Calculated properties

r²SCAN ΔSCF on r²SCAN+rVV10 geometries gives an O atom (in C4H13N2O3Si; bonded to H and O; accepting an H bond from O, donating an H bond to O) of the adsorbed product of the step O-SiH(NMe2)2* + O3 → O-Si(NMe2)2(OOOH)* (earlier: SiH(NMe2)3 binds at O-H and loses NMe2 as HNMe2) on α-cristobalite SiO2(101) surface with 4.9 single silanol groups per nm² (coverage 0.61 per nm²) (remark: its lab check passed, but had no case like this; the product may have lower forms; less sure, as electrons probably drifted into a level that the hole pulls down) a core-level O 1s binding energy (from the vacuum level of the adsorbate-free surface, calibrated to one measured line) of 539.79 eV, a core-level O 1s binding-energy shift (relative to the substrate's own line) of 1.82 eV and a final-state (screening) part of the O 1s shift (relative to the substrate's own line) of -0.20 eV.

LAK on r²SCAN geometries gives an O atom (bonded to 3 In and 1 Ga; 3.19 Å from the defect) at an O vacancy (charge 0; the missing O was bonded to 2 In and 1 Ga; nearest metals In at 1.7 Å, Ga at 1.9 Å, In at 2.4 Å, In at 3.4 Å and In at 3.4 Å) in amorphous indium-gallium oxide (2:1 In:Ga) (remark: such values missed their lab check; a learned potential made the glass; it may ionize in a larger cell) a quadrupole coupling C_Q of ¹⁷O of 4.09 MHz.

r²SCAN predicts that Cu on the Y site in cubic Y2O3 in Ia-3 (on the Y site with 6 O neighbours at a mean 2.28 Å, net spin 1 μB at charge +1 and 2 μB at charge 0, in a metastable form at charge 0) (remark: a lower electronic state was found; one vibration describes it poorly; the host also self-traps holes; from an extrapolated curve; such barriers missed their lab check, and real ones can be far lower) has a classical capture barrier from the configuration-coordinate curves (hole capture at charge 0) of 0.19 eV and a Marcus capture barrier (hole capture at charge 0) of 0.16 eV.

rev-vdW-DF2 gives an ordered monolayer of the carboxylic acid C13H23F3O2 (R-COOH → RCOO* + H*, R = 12,12,12-trifluorododecyl, H* on a surface anion) on adsorbate-free wurtzite-structure ZnO(10-10) (2.39 molecules per nm², 2 per cell) (remark: this kind of calculation missed its lab check; such tilts were far too large) a mean tilt of the tails from the surface normal of 63.5 degrees.

ωB97X-D3(BJ) gives the product complex of the gas-phase ligand exchange Cu(iPr-amd) + BCl3 → CuCl + BCl2N(C(CH3)(NCH(CH3)2))(CH(CH3)2) (singlet; iPr-amd: N,N'-diisopropylacetamidinate) an entropy at 298 K and 1 bar relative to the separated reactants of -174.1 J/(mol K), a Cu-Cl distance (additional bond between the two reactants) of 2.22 Å, a Cu-Cl Mayer bond order (additional bond between the two reactants) of 0.56 and a total Hirshfeld charge on the first reactant's atoms of 0.54 e.

PBEsol on HSE06 geometries gives a defect pair of interstitial Li and Al on the Hf site in monoclinic HfO2 (charge +1, spin 1/2, about C1 symmetry, nucleus: Al with 5 O at 1.82 to 1.95 Å and 1 Li at 2.41 Å, part of the defect, 1.9 Å from the atom with the most spin) (remark: the isotropic part lacks core polarization) an isotropic ²⁷Al hyperfine coupling a of -10.9 MHz and an axial ²⁷Al hyperfine coupling b (A∥ = a + 2b) of 0.69 MHz.

LAK on r²SCAN geometries predicts that an O atom (bonded to 3 In at 2.14 to 2.17 Å) in amorphous form of In2O3 (defect-free, quenched sample 5) (remark: such values missed their lab check; a learned potential made the glass; the sign means little, as η is near 1) has a quadrupole coupling C_Q of ¹⁷O of -4.39 MHz.

HISS gives Cu on the Ga site in zinc-blende GaSb in F-43m (net spin 1 μB at charge -1 and 0 μB at charge -2) (remark: depends on the cell's size; such values missed their lab check) a relaxation energy (charge -1, from the geometry of charge -2) of 0.04 eV, a Huang Rhys factor (charge -1, from the geometry of charge -2) of 3.6, an effective phonon energy (charge -1, along the -1/-2 configuration coordinate) of 11 meV, a relaxation energy (charge -2, from the geometry of charge -1) of 0.05 eV, a Huang Rhys factor (charge -2, from the geometry of charge -1) of 4.2 and an effective phonon energy (charge -2, along the -1/-2 configuration coordinate) of 12 meV.

r²SCAN with semicore states gives an O atom (bonded to 3 In and 2 Zn at 2.11 to 2.32 Å) in amorphous indium-zinc oxide (1:2 In:Zn) (defect-free, quenched sample 5) (remark: such values missed their lab check; a learned potential made the glass) a quadrupole coupling C_Q of ¹⁷O of -2.16 MHz.

r²SCAN+rVV10 gives the reaction 1/2 I2(g) → I(surface) on I-covered TiN(100) at a coverage of 5.6 I atoms/nm², starting from the clean surface (0.71 nm² cell) (remark: not checked against measurements) a mean reaction energy (from zero up to this coverage) of -1.83 eV and a mean reaction energy (from 2.8 per nm² up to this coverage) of -1.69 eV.

r²SCAN with semicore states gives an In atom (bonded to 5 O at 2.08 to 2.24 Å) in amorphous multicomponent oxide with In, Ga and Zn cations in a mole ratio of 3:2:1 (defect-free, quenched sample 6) (remark: such values missed their lab check, which had only other elements; a learned potential made the glass) a quadrupole coupling C_Q of ¹¹⁵In of -126 MHz.

dielectric-dependent r²SCAN hybrid on r²SCAN geometries gives Sn on In's site at the In core of the 90° Shockley partial in InP in F-43m (Burgers vector 1/6⟨112⟩, line along ⟨110⟩, glide plane (111), core structure: glide set, with the double-period reconstruction, one defect per 16.7 Å of line) (remark: the same calculation in r2SCAN missed its lab check in Si; includes the potential of a charged line, which depends on the cell) a binding energy to the dislocation (positive if they attract, charge +1) of 0.86 eV.